1. BaMgSbF (P4/nmm, No. 129): GW (G₀W₀@r2SCAN) calculated band gap 2.24 eV
2. RbBiGeO<sub>4</sub> (P2<sub>1</sub>/m, No. 11): r2SCAN Bi quadrupolar coupling magnitude 427 MHz, highest-frequency Bi NQR line 71.1 MHz, Ge-site V<sub>zz</sub> -6.98 ×10²¹ V/m², η of the EFG at Ge 0.38, Ge quadrupolar coupling magnitude 33.1 MHz, highest-frequency Ge NQR line 5.45 MHz
3. InPd2Ce (P6_3/mmc): r2SCAN shortest Pd–In distance 2.78 Å, shortest Ce–Pd distance 3.05 Å
4. Ba<sub>4</sub>N<sub>12</sub>Te (R-3, No. 148): r2SCAN imaginary part of the interband dielectric function at 0.5 eV 25, imaginary part of the interband dielectric function at 0.75 eV 16, imaginary part of the interband dielectric function at 1 eV 11, imaginary part of the interband dielectric function at 1.25 eV 7.0, imaginary part of the interband dielectric function at 1.5 eV 4.2, imaginary part of the interband dielectric function at 2 eV 3.9
5. Ba<sub>2</sub>Sb<sub>2</sub>S<sub>5</sub> (Ima2, No. 46): r2SCAN+rVV10 atomic volume 29.8 Å^3/atom
6. Ca<sub>2</sub>(O<sub>2</sub>)F<sub>2</sub> (C2/m, No. 12): r2SCAN effective mass of electrons at an angle of 9° to [10−1] 0.99 m_0, effective mass of electrons along the crystallographic b axis 1.1 m_0, effective mass of electrons at an angle of 8° to [101] 7.3 m_0
7. TiMoCu (P4/nmm): r2SCAN modulus of rigidity (G) 86.9 GPa, Young's modulus 225 GPa, Poisson's ratio ν 0.30, density 7.93 g/cm3, bulk modulus (K) 183 GPa, elastic anisotropy index Aᵁ 0.05
8. Nb4AuC2As (P-6m2): r2SCAN D(E<sub>F</sub>) 0.32 per eV per atom
9. Na<sub>2</sub>DyTmTe<sub>4</sub> (P2/m, No. 10): r2SCAN+rVV10 shifted to the HSE06 gap long-wavelength refractive index 2.62, electronic contribution to the dielectric constant 6.85, refractive index at 589 nm 2.94, birefringence Δn at long wavelengths 0.174, birefringence at a wavelength of 589 nm 0.314, photon energy hν at the 1 per micron onset of direct absorption 2.91 eV
10. Y<sub>4</sub>AlSe<sub>3</sub> (Pm-3m, No. 221): r2SCAN imaginary part of the interband dielectric function at 3 eV 5.9, imaginary part of the interband dielectric function at 5 eV 7.9
11. Y<sub>7</sub>GaS<sub>5</sub> (Cmcm, No. 63): r2SCAN mean atoms-in-molecules (AIM) charge on Y 1.58 e, mean atoms-in-molecules (AIM) charge on Ga -2.30 e, mean atoms-in-molecules (AIM) charge on S -1.72 e
12. Y<sub>5</sub>AgSe<sub>8</sub> (F-43m, No. 216): r2SCAN+rVV10 formation energy from the elements -1.91 eV per atom
13. Ni4PdPt3 (P4mm): r2SCAN Pd-site V<sub>zz</sub> 0.72 ×10²¹ V/m², η of the EFG at Pd 0.00, Pd quadrupolar coupling magnitude 11.5 MHz, highest-frequency Pd NQR line 3.45 MHz
14. Cm<sub>2</sub>SiO<sub>4</sub>(CO<sub>3</sub>) (P-1, No. 2): r2SCAN maximum spin moment within an atomic sphere 6.47 Bohr magnetons
15. Ba<sub>9</sub>La<sub>2</sub>S<sub>12</sub> (C2/m, No. 12): r2SCAN+rVV10 energy separation ΔE to the next valence band 0.00 eV
16. Mg<sub>3</sub>SiO<sub>4</sub>F<sub>2</sub> norbergite: r2SCAN pressure coefficient of the band gap dE_g/dP 61.9 meV/GPa, calculated hydrostatic deformation potential of the gap (dE_g/dlnV) -7.53 eV, calculated volume deformation potential of the minimum direct band gap -7.53 eV, bulk modulus (K) 122 GPa
17. In7S10 (R32): r2SCAN+rVV10 energy separation ΔE to the next valence band 0.02 eV
18. Zr<sub>2</sub>Co<sub>2</sub>In (Cmmm, No. 65): r2SCAN Zr-site V<sub>zz</sub> -3.88 ×10²¹ V/m², η of the EFG at Zr 0.29, Zr quadrupolar coupling magnitude 16.5 MHz, highest-frequency Zr NQR line 4.88 MHz, Co-site V<sub>zz</sub> 3.63 ×10²¹ V/m², η of the EFG at Co 0.37
19. Y<sub>2</sub>V<sub>3</sub>O<sub>9</sub> (P2<sub>1</sub>, No. 4): r2SCAN+U compression modulus 162 GPa
20. BaYZn4 (P6/mmm): r2SCAN elastic modulus c<sub>11</sub> 98.3 GPa, elastic modulus c<sub>12</sub> 41.3 GPa, elastic modulus c<sub>13</sub> 19.0 GPa, elastic modulus c<sub>33</sub> 81.0 GPa, elastic modulus c<sub>44</sub> 0.2 GPa
21. hafnium diphosphide (P4/nmm, No. 129): r2SCAN nearest-neighbour spacing d(P–P) 2.50 Å, shortest Hf–P distance 2.67 Å
22. MgHg<sub>2</sub>Se<sub>3</sub> (Imm2, No. 44): GW (G₀W₀@r2SCAN) calculated smallest direct gap 1.09 eV, Z factor at the valence band edge 0.73, quasiparticle weight at the conduction band minimum 0.76, calculated E<sub>g</sub>^SOC 1.01 eV, calculated smallest same-k valence-to-conduction gap with SOC 1.01 eV
23. TiPd<sub>2</sub>Pt<sub>5</sub> (Pbam, No. 55): r2SCAN shortest Ti–Pt distance 2.70 Å, shortest Pd–Pt distance 2.72 Å, nearest-neighbour spacing d(Pt–Pt) 2.74 Å
24. Ag<sub>3</sub>SbI<sub>2</sub>F<sub>6</sub> (C2/m, No. 12): r2SCAN I quadrupolar coupling magnitude 348 MHz, highest-frequency I NQR line 98.9 MHz